Computed values

PBEsol predicts that the Mo-Rh compound MoRh2 (I4/mmm, #139) has a V/N of 14.1 A^3/atom.